DFT results

At the MACE-MPA-0 (machine-learned potential) level, a Ta atom occupying a Zr lattice site in ZrPd5As (P4/mmm) (substitution level 1/4) shows a substitution energy E_sub of 1.58 eV.